Within PBEsol on HSE06 geometries, a regular Si-Si bond with added F (charge 0; spin moment 1 μB; 0.5 Å into the Si from the interface; nearest its centre are Si at 0.6 Å, O at 1.2 Å and O at 1.9 Å) in a stack of SiO2-covered Si(001) (model #3) (remark: atoms' shifts narrowly missed their lab check; one small model of the interface; the passivant doesn't stay bonded at the defect; the named bond stays whole, and another breaks) is found to have a defect-induced Si 2p core-level binding-energy shift without final-state effects, for an individual atom 0.6 Å from the defect centre of 0.14 eV, a defect-induced O 1s core-level binding-energy shift without final-state effects, for an individual atom 1.2 Å from the defect centre of 0.08 eV, a defect-induced O 1s core-level binding-energy shift without final-state effects, for an individual atom 1.9 Å from the defect centre of 0.05 eV, a defect-induced Si 2p core-level binding-energy shift without final-state effects, for an individual atom 2.3 Å from the defect centre of -0.14 eV, a defect-induced Si 2p core-level binding-energy shift without final-state effects, for an individual atom 2.9 Å from the defect centre of 0.05 eV and a defect-induced Si 2p core-level binding-energy shift without final-state effects, for an individual atom 3.3 Å from the defect centre of -0.18 eV.
Within transition-state theory on r2SCAN+rVV10, the reaction GeH4 → GeH3* + H* on pristine Ge(100) with tilted dimers in a p(2×2) arrangement (1.28 nm² supercell, gas pressure 10 Pa) (remark: this method missed its lab check on sticking probabilities; a by-product's leaving isn't counted; a lower path may exist; the product can fall back, so it assumes a further step that takes 1 s) is found to have a log10 of the net turnover frequency in s⁻¹ at 150 °C, neglecting competing reactions of -1.0, a log10 of the net turnover frequency in s⁻¹ at 250 °C, neglecting competing reactions of -0.4, a log10 of the net turnover frequency in s⁻¹ at 350 °C, neglecting competing reactions of -0.1 and a log10 of the net turnover frequency in s⁻¹ at 450 °C, neglecting competing reactions of -0.7.
C trapped at a vacancy of Si in Ni3Si (Pm-3m, no. 221) (C coordinated by 4 Ni) was studied in r²SCAN (remark: not checked against measurements), where its binding energy Eb between the vacancy and the C interstitial (zero-point vibrations omitted, positive if binding is favourable) equals 0.86 eV and its Eb of interstitial C to the vacancy (with ZPE, Eb > 0 for attraction) equals 0.91 eV.
Within HSE06 on r2SCAN geometries, a Ga atom (bonded to 4 O; 3.96 Å from the defect) (the higher in coupling of 2 such) at an O vacancy holding two H (charge 0; as two H on metals; the missing O was bonded to 3 In and 1 Zn; nearest metals In at 2.1 Å, Zn at 2.3 Å, In at 2.5 Å, In at 2.6 Å and Zn at 3.4 Å) in amorphous multicomponent oxide with In, Ga and Zn cations in a mole ratio of 1:1:2 (remark: such values missed their lab check; a learned potential made the glass; includes a lasting rearrangement of the glass) is found to have a ⁷¹Ga NMR quadrupolar coupling parameter C_Q of -14.2 MHz.
A native oxygen interstitial in alpha-quartz SiO2 (P3_221, no. 154) (charge +1, spin 1/2, about C1 symmetry, nucleus: Si with 4 O at 1.60 to 1.64 Å, 3.92 Å from the atom with the most spin) was studied in HSE06, where its N↑ − N↓ in the atom's Voronoi cell equals 0.000 electrons.
t-HfO2:Gd (P42/nmc) with 6.25% Gd on the cation sublattice and 1.56% charge-compensating V_O on the O sublattice (film constrained in plane to the (001) net of the polar phase, biaxially strained by -1%, own lowest-energy orientation, alloy modeled by one Hf30Gd2O63 SQS) was studied in r2SCAN+rVV10 (remark: the tetragonal cell is distorted, and is tetragonal only on average; the atoms moved further after the cell was relaxed, which leaves some stress), where its mean net Bader charge of Gd equals 2.22 e, its mean net Bader charge of Hf equals 2.73 e and its mean net Bader charge of O equals -1.37 e.
the gas-phase dissociative ionization e⁻ + AuMe(C2H4) → Au(C2H4) + CH3⁺ + 2 e⁻ was studied in CCSD(T)//ωB97X-D3(BJ) (remark: not checked against measurements), where its 0 K thermochemical limit for the reaction equals 13.10 eV.
Within transition-state theory on optB88-vdW//r2SCAN+rVV10, MoO2Br2 adsorbed on β-Si3N4(0001) with 6.0 OH and 6.0 NH per nm² (1.50 nm² cell) (remark: not checked against measurements; the slab has a lower form) is found to have an activation energy for molecular desorption from the Arrhenius equation at 250 °C of 0.75 eV, a log10 k_des (k_des in s⁻¹) for desorption of the intact molecule at 150 °C of 9.1, a log10 k_des (k_des in s⁻¹) for desorption of the intact molecule at 250 °C of 10.8, a log10 k_des (k_des in s⁻¹) for desorption of the intact molecule at 350 °C of 11.9 and a log10 k_des (k_des in s⁻¹) for desorption of the intact molecule at 450 °C of 12.7.
gaseous W(O)H (name: hydridooxotungsten) was studied in r2SCAN-D4//ωB97X-D3(BJ) (remark: not checked against measurements), where its ionisation energy (vertical) equals 8.42 eV, its adiabatic ionisation energy equals 7.93 eV, its vertical first electron affinity equals 1.25 eV, its electron affinity E(optimized neutral) − E(optimized anion) equals 1.27 eV and its vertical detachment energy (VDE) of the anion equals 1.28 eV.
one absorbed water molecule (undissociated or split into a hydroxyl pair) in amorphous InGaZnO4 at a reduced mass density of 4.75 g/cm³ (at a site beside a void where it rests at charge 0 as two hydroxyls, with O bonded to Zn at 2.01 Å, In at 2.29 Å, In at 2.30 Å, and O bonded to Ga at 1.91 Å, In at 2.35 Å) was studied in r²SCAN (remark: a learned potential made the glass; not checked against measurements, and a related check on crystals missed; one site in one model), where its reaction energy for dissociation of the molecule into two hydroxyls equals -0.52 eV.
Within transition-state theory on r2SCAN+rVV10, the reaction HfCpCl3 → HfCl3* + C5H5* (HfCpCl3 = trichloro(cyclopentadienyl)hafnium) at a full inhibitor layer of aniline (bound by aniline → C6H6N* + ½ H2; 5.4 per nm²) on Cu (111), bare (1.48 nm² supercell, gas pressure 10 Pa) (remark: not checked against measurements; a surface atom is drawn up, over an unknown barrier; from a constrained structure, not a true saddle; the final products' energy is unknown; with estimated vibrations) is found to have a log10 of the net turnover frequency in s⁻¹ at 150 °C, neglecting competing reactions of -38.3, a log10 of the net turnover frequency in s⁻¹ at 250 °C, neglecting competing reactions of -31.3 and a log10 of the net turnover frequency in s⁻¹ at 350 °C, neglecting competing reactions of -26.4.
the aqueous cleavage of the Ge-O bond of GeH2(SiH3)-OH (a cluster model of SiGe) by HF with H3O⁺ (3 further explicit waters, etchant at 1 mol/L, its parts already together, associative path) was studied in ωB97M-V/SMD//B3LYP-D4 (remark: this method missed its lab check), where its electronic energy of the pre-reaction complex with respect to the separated reactants equals -45.0 kJ/mol, its electronic energy ΔE of the addition intermediate referenced to the free reactants equals -59.8 kJ/mol and its electronic energy of the post-reaction complex with respect to the separated reactants equals -61.2 kJ/mol.
gas-phase silyl group transfer between TiBr4 and SiH4 producing Ti(SiH3)Br3 and HBr was studied in transition-state theory with Eckart tunneling on PBE0-D3(BJ)//ωB97X-D3(BJ) (remark: not checked against measurements), where its log10 of the bimolecular rate constant in cm³/(molecule·s) at 100 °C (high-pressure limit) equals -36.6, its log10 of the bimolecular rate constant in cm³/(molecule·s) at 200 °C (high-pressure limit) equals -31.4, its log10 of the bimolecular rate constant in cm³/(molecule·s) at 300 °C (high-pressure limit) equals -27.9 and its log10 of the bimolecular rate constant in cm³/(molecule·s) at 400 °C (high-pressure limit) equals -25.5.
The carbon-titanium pair (C_{O}–Ti_{Hf}) in monoclinic HfO2 (P2_1/c, no. 14) (lowest-energy configuration for each charge state) was studied in r²SCAN (remark: not checked against measurements), where its ΔV_rel (q = -2, EF = EV) equals 4.2 Å³, its ΔV_rel (q = -2, EF = EC) equals 2.5 Å³, its strain derivative of the defect formation energy, dE_f/dε, for biaxial tension in the (001) plane, q = -2, EF at the VBM equals -38 meV/% and its dE_f/dε (uniaxial stress ∥ [100], tensile ε > 0, q = -2, EF = E_VBM) equals -97 meV/%.
Within PBE0-D3(BJ), gaseous GeH2(CO) is found to have a dipole moment μ of 0.61 D, an E_HOMO of -6.95 eV, a computed ΔE_HOMO-LUMO of 5.29 eV, a ZPVE of 54.1 kJ/mol, a standard molar entropy at 298 K of 288 J/(mol K) and a harmonic wavenumber of the strongest infrared band of 2171 cm-1.
The band of the bend of OH bonded to three Al (the lower in wavenumber of 2 such; 5 modes per cell) on hydroxylated (1-102) surface of α-Al2O3 at OH coverages of 4.1 nm⁻² (terminal) and 4.1 nm⁻² (bridging) (supercell cross-section 1.2 nm²) was studied in r2SCAN+rVV10 (remark: such values missed their lab check in r2SCAN+rVV10), where its intensity-weighted mean harmonic frequency equals 1109 cm-1 and its ω_harm (D in place of H) equals 804 cm-1.
Hf0.5Zr0.5O2 in the polar orthorhombic phase (space group Pca2_1, No. 29) with uncompensated V_O on 1.56% of O sites (no applied stress, one quasirandom Hf16Zr16O63 supercell, single-domain homogeneous reversal, Pbcm-mediated, O crossing from one side of the cation planes to the other) was studied in LDA (remark: not checked against measurements), where its polarization reversal barrier equals 134.0 meV per formula unit, its reaction energy of polarization switching, E_final − E_initial, without dopant rearrangement equals 0.0 meV per formula unit and its half of the polarisation reversal 2P_s along the c-axis equals 65.7 μC/cm².
Within PBE0-D3(BJ), the gas-phase reaction AsI3 + H2O → AsI2(OH) + HI (remark: not checked against measurements; the barrier from the reactants' complex may be much higher) is found to have a HTS − ΣH(separated reactants) at 298 K, one step of 68.5 kJ/mol and an Eyring activation entropy of one step at 298 K and 1 bar, with separated reactants as reference of -139 J/(mol K).
Within r2SCAN+rVV10, N2O on unpassivated, bare Ta(110) (intact molecule, surface coverage 0.81 nm^-2) (remark: this method missed its lab check; at best metastable, as a reacted form is lower in r2SCAN+rVV10) is found to have an Ead (negative values indicate attraction to the surface) of -4.00 eV.
Within PBEsol (partly with r2SCAN force constants) + T-matrix and Boltzmann transport, a bismuth atom occupying a carbon lattice site in 4H-SiC (4H, hexagonal carbon site, +1 charge state, defect density 1e20 cm⁻³, electron-phonon scattering neglected) (remark: the same calculation in r2SCAN missed its lab check on dopants that give free carriers; the defect's scattering is probably a little low; from a small supercell, whose images affect the defect strongly) is found to have an average inverse phonon lifetime due to defects at 2 THz of 15 ns⁻¹, an average inverse phonon lifetime due to defects at 3 THz of 1100 ns⁻¹, an average inverse phonon lifetime due to defects at 4 THz of 82 ns⁻¹, an average inverse phonon lifetime due to defects at 6 THz of 48 ns⁻¹, an average inverse phonon lifetime due to defects at 8 THz of 130 ns⁻¹ and an average inverse phonon lifetime due to defects at 12 THz of 120 ns⁻¹.
gaseous FeBr(CO)4 (name: bromotetracarbonyliron) was studied in binary-encounter-Bethe (BEB) theory on Hartree-Fock orbitals with an ωB97M-V threshold (remark: not checked against measurements; Hartree-Fock's electronic state may differ from DFT's), where its ⟨σ_ion v⟩ for Maxwellian electrons at kT_e = 2 eV equals 3.9e-16 m³/s, its ⟨σ_ion v⟩ for Maxwellian electrons at kT_e = 3 eV equals 2.8e-15 m³/s, its ⟨σ_ion v⟩ for Maxwellian electrons at kT_e = 5 eV equals 1.8e-14 m³/s and its ⟨σ_ion v⟩ for Maxwellian electrons at kT_e = 10 eV equals 9.4e-14 m³/s.
Within rev-vdW-DF2, Sc(cyclo[CCHCHCHCH])Cp2 adsorbed on Sc/Si-terminated ScSi(010) (axes c < a < b) is found to have a closest Sc(ads)–Si(surf) contact of 2.90 Å, a shortest bond from adsorbate Sc to surface Sc of 3.48 Å, a closest C(ads)–Sc(surf) contact of 2.59 Å, a closest H(ads)–Sc(surf) contact of 2.15 Å, a longest Sc–C bond in the adsorbed species of 2.62 Å and a largest C-C bond length inside the adsorbate of 1.45 Å.
Within ωB97M-V//ωB97X-D3(BJ), the gas-phase reaction SiCl(CH3)3 + B(OH)(OSiH3)2 → Si(CH3)3(OB(OSiH3)2) + HCl (second reactant: a molecular model of boron's hydroxyl; surface modeled: silica) (remark: not checked against measurements) is found to have a ΔH‡(298 K) relative to separated reactants on the singlet surface of 119.9 kJ/mol.
Within r2SCAN+rVV10//rev-vdW-DF2, the surface reaction NH(ads) → H(ads) + N(ads) on Si-terminated C49-phase TiSi2(021) (a < c < b setting) (remark: not checked against measurements) is found to have a surface reaction energy ΔE, each adsorbate in its own cell of -0.13 eV.